Computed values

## TeF6 (No. 148)
r2SCAN+rVV10 results
formation energy per atom: -2.22 eV/atom